Calculations on FrPrTe2 [R-3m] with r2SCAN+rVV10 shifted to the HSE06 gap yield a n(E ⊥ c) at 589 nm of 2.88 and a n (E ∥ c, λ = 589 nm) of 2.69.

Calculations on TlCuGaF6 [C2] with r2SCAN shifted to the HSE06 gap yield a refractive index at 589 nm for light polarized at 39° to a of 1.51, a refractive index at 41° from [001] at a wavelength of 589 nm of 1.54 and an index of refraction along b at a wavelength of 589 nm of 1.54.

With r2SCAN+rVV10 shifted to the HSE06 gap, we obtain for Tl2CdI2Cl2 [I4/mmm] a n(E ⊥ c) at 589 nm of 2.27 and a n (E ∥ c, λ = 589 nm) of 2.35.

Calculations on Tl2B4O7 [P-1] with r2SCAN shifted to the HSE06 gap yield a n (λ = 589 nm, E at 43° to b) of 1.85, a refractive index at 39° from [001] at a wavelength of 589 nm of 1.87 and a n (λ = 589 nm, E at 48° to b) of 1.92.

With r2SCAN+rVV10 shifted to the HSE06 gap, we obtain for TaOBr3 [C2/m] an index of refraction along b at a wavelength of 589 nm of 2.22, a refractive index at 46° from [001] at a wavelength of 589 nm of 2.33 and a refractive index at 589 nm for light polarized at 17° to a of 2.44.

With r2SCAN shifted to the HSE06 gap, we obtain for Li2Sc2ZrS6 [C2/m] a refractive index at 589 nm normal to the ab plane of 2.55, a refractive index n_a at 589 nm of 2.86 and an index of refraction along b at a wavelength of 589 nm of 2.88.

Calculations on KBiCdBr6 [P-31c] with r2SCAN+rVV10 shifted to the HSE06 gap yield a n(E ⊥ c) at 589 nm of 2.08 and a n (E ∥ c, λ = 589 nm) of 2.04.

Calculations on Nd3MnGaS7 [P63] with r2SCAN shifted to the HSE06 gap yield a n(E ⊥ c) at 589 nm of 2.64 and a n (E ∥ c, λ = 589 nm) of 2.69.

With r2SCAN shifted to the HSE06 gap, we obtain for PbZr(PO4)2 [C2/m] an index of refraction along b at a wavelength of 589 nm of 1.78, a refractive index at 589 nm for light polarized at 23° to a of 1.82 and a refractive index at 25° from [001] at a wavelength of 589 nm of 1.85.

Calculations on LiBaPuTe3 [Cmcm] with r2SCAN+rVV10 shifted to the HSE06 gap yield a refractive index n_a at 589 nm of 2.86, an index of refraction along b at a wavelength of 589 nm of 2.64 and a n (E ∥ c, λ = 589 nm) of 2.69.

Calculations on C2H4F2O6Pb2S2 [C2/c] with r2SCAN shifted to the HSE06 gap+SOC yield an index of refraction along b at a wavelength of 589 nm of 1.83, a refractive index at 589 nm approximately along c* of 1.84 and a refractive index at 589 nm for light polarized at 4° to a of 1.85.

With r2SCAN shifted to the HSE06 gap, we obtain for CaMgSn [P4/nmm] a n(E ⊥ c) at 589 nm of 5.16 and a n (E ∥ c, λ = 589 nm) of 6.57.

With r2SCAN shifted to the HSE06 gap, we obtain for RbSr4(BO3)3 [Ama2] a refractive index n_a at 589 nm of 1.71, an index of refraction along b at a wavelength of 589 nm of 1.71 and a n (E ∥ c, λ = 589 nm) of 1.74.

With r2SCAN shifted to the HSE06 gap, we obtain for FrCuAlF6 [Imma] a refractive index n_a at 589 nm of 1.51, an index of refraction along b at a wavelength of 589 nm of 1.46 and a n (E ∥ c, λ = 589 nm) of 1.47.

With r2SCAN+U+rVV10 shifted to the HSE06 gap, we obtain for RbMnVI6 [C2] a refractive index at 589 nm nearly normal to the bc plane of 1.99, a refractive index at 7° from [001] at a wavelength of 589 nm of 2.12 and an index of refraction along b at a wavelength of 589 nm of 2.19.

Calculations on Pb2WF8 [P-1] with r2SCAN+U+rVV10 shifted to the HSE06 gap yield a n (λ = 589 nm, E at 47° to b) of 1.86, a n (λ = 589 nm, E at 43° to b) of 1.88 and a refractive index at 589 nm for light polarized at 37° to a of 1.90.